Q: What does HSE06 give for a Ru atom occupying a Pd lattice site in delafossite PdCoO2 (1 of 7 replaced) (remark: doubtful: it includes the strain energy of another functional's geometry)?
A: The ΔE_sub is 0.85 eV.

Q: What does N12 give for a (100)-oriented surface of Sr2CoTcO6 (strontium cobalt technetium oxide) (No. 87) (10.9 Å thick layer) (remark: not the ground state)?
A: The D(E) averaged from about 0.2 eV below to about 0.2 eV above E_F is 0.402 states/eV per atom, the spin polarization around the Fermi energy is -96.54 % and the maximum site-projected spin moment is 2.360 μ_B.

Q: What does r2SCAN give for a (100)-oriented surface of K2TiF5 (potassium titanium fluoride) (No. 71) (4.0 Å thick layer)?
A: The conduction band minimum below the vacuum level is 0.79 eV.

Task: estimate the mBEEF result for Sc5CuSe2S6 (No. 160) (remark: doubtful: it includes the strain energy of another functional's geometry).
Answer: E_form -1.83 eV/atom

Task: estimate the PBEsol result for a Sc atom occupying a La lattice site in La2RuPt3P4 (lanthanum ruthenium platinum phosphide) (No. 115) (1 of 8 replaced).
Answer: ΔE_sub 1.39 eV

Q: What does PET-OMat-S (machine-learned potential) give for Ta2MoFe intermetallic (No. 225) (remark: without LO-TO splitting)?
A: The highest-frequency Γ mode without LO–TO splitting is 248 cm^-1.

Task: estimate the HSE06 result for a (110)-oriented surface of RbKCdO2 (rubidium potassium cadmium oxide) (No. 107) (8.5 Å thick layer).
Answer: surface energy σ 0.14 J m-2

Q: What does mBEEF give for P substituting for S (4-fold site) in covellite CuS (P63/mmc) (16.7% P)?
A: The D(E) averaged from about 0.4 eV below to about 0.4 eV above E_F is 0.341 states/eV per atom.

Q: What does HSE06 give for a (100)-oriented film of Zr2PdH2 (zirconium palladium hydride) (thickness ≈ 8 Å, F substituted for the outermost H)?
A: The calculated energy band gap is 0.00 eV.

Task: estimate the BLYP result for a Nb atom occupying a Ti lattice site in Ti2In5 intermetallic (No. 127) (1 of 8 replaced).
Answer: D(E) averaged from about 0.4 eV below to about 0.4 eV above E_F 0.642 states/eV per atom

Q: What does r²SCAN+SOC give for a (010)-oriented surface of NbW3Mo intermetallic (No. 42) (9.0 Å thick layer)?
A: The work function is 4.75 eV.

Q: What does HSE06 give for a (100)-oriented surface of Zr2TiSi2 (zirconium titanium silicide) (No. 127) (6.8 Å thick layer)?
A: The D(E) averaged from about 0.2 eV below to about 0.2 eV above E_F is 0.984 states/eV per atom.

Task: estimate the PBEsol result for Co2Ni3Cu2 intermetallic (No. 107).
Answer: unit-cell parameter a 2.460 angstrom, lattice parameter c 24.63 angstrom, D_calc 9.383 g/cm3, mean NN distance 2.437 angstrom and separation of the closest pair of atoms 2.423 angstrom

Task: estimate the PET-OMat-S (machine-learned potential) result for a Bi atom occupying a Te lattice site (site 3 of 5) in Pb4Sn2STe5 (No. 156) (1 of 20 replaced).
Answer: ΔE_sub 1.32 eV

Q: What does PBEsol give for Sr substituting for Ba in Ba2ZnAl7 (P-4m2) (1 in 8)?
A: The ΔE_sub is 0.10 eV.

Q: What does MS1 give for MgLaRhSi2 (I-4m2)?
A: The D(E) averaged from about 0.4 eV below to about 0.4 eV above E_F is 0.461 states/eV per atom.

Q: What does EAM (force field) give for Ta3TiMo2Pt2 intermetallic (No. 107)?
A: The θ_D from elastic constants is 271.6 K.

Q: What does HSE06 give for a (110)-oriented surface of LiMnF4 (lithium manganese fluoride) (No. 14) (8.5 Å thick layer)?
A: The valence band maximum below the vacuum level is 8.86 eV.

Task: estimate the PET-OMat-S (machine-learned potential) result for Y2ZrCo2 intermetallic (No. 71).
Answer: softest optical mode frequency at q = 0 (negative if unstable) 105.5 cm^-1

Q: What does PBEsol+D3(BJ) give for a (11-20)-oriented film of Rb4BeP2 (rubidium beryllium phosphide) (thickness: approx. 9 Å, indexing: ordered cell)?
A: The conduction band minimum below the vacuum level is 2.22 eV.

Q: What does LDA give for a neutral Ca vacancy in Ca2CuN2 (calcium copper nitride) (No. 139) (25-atom host supercell, chemical potentials taken from the elemental phases) (remark: doubtful: it includes the strain energy of another functional's geometry)?
A: The defect formation enthalpy ΔH_f is 6.10 eV.

Task: estimate the r2SCAN result for TiCoNiZn intermetallic (No. 216).
Answer: D(E) averaged from about 0.4 eV below to about 0.4 eV above E_F 0.729 states/eV per atom

Task: estimate the EV93 result for a (001)-oriented surface of MnAu2Ag6 intermetallic (No. 12) (18.1 Å thick layer).
Answer: spin polarization around the Fermi energy -24.80 % and maximum site-projected spin moment 4.061 μ_B

Task: estimate the PBEsol result for Rh5Si3 (rhodium silicide) (No. 55).
Answer: D(E) averaged from about 0.4 eV below to about 0.4 eV above E_F 0.475 states/eV per atom

Task: estimate the HSE06 result for a P atom occupying an O lattice site in La2C2N4O (No. 15) (1 of 6 replaced).
Answer: ΔE_sub 7.10 eV

Task: estimate the HSE12 result for a (10-10)-oriented surface of Cd2ZnS3 (cadmium zinc sulfide) (No. 186) (10.4 Å thick layer).
Answer: calculated energy band gap 2.91 eV

Q: What does PET-MAD-S 1.6 (machine-learned potential) give for a Pt atom occupying a Pd lattice site (site 1 of 4) in NbPd9Ag2 intermetallic (No. 123) (1 of 18 replaced)?
A: The ΔE_sub is -0.36 eV.

Task: estimate the r2SCAN result for a neutral Pt antisite on the Si site (site 1 of 3) in Y2CrPt3Si4 (yttrium chromium platinum silicide) (No. 115) (calculated in a cell of 30 atoms).
Answer: D(E) averaged from about 0.4 eV below to about 0.4 eV above E_F 0.392 states/eV per atom, spin polarization around the Fermi energy -0.81 %, total magnetic moment per cell 8.553 μ_B and maximum site-projected spin moment 2.860 μ_B

Task: estimate the vdW-DF2 result for Ag8Al intermetallic (No. 139).
Answer: calculated energy band gap 0.00 eV

Q: What does r²SCAN+SOC give for a Zr atom occupying a Ta lattice site in Ta3Cu intermetallic (No. 223) (1 of 24 replaced)?
A: The D(E) averaged from about 0.4 eV below to about 0.4 eV above E_F is 1.063 states/eV per atom.

Task: estimate the PBEsol result for the Pd6Ge2Sb (10-10) surface (No. 189) (6.2 Å thick layer).
Answer: work function 4.70 eV

Q: What does PBEsol give for the fluorite-type PtSn2 (110) surface (6.8 Å thick layer)?
A: The D(E) averaged from about 0.2 eV below to about 0.2 eV above E_F is 0.631 states/eV per atom.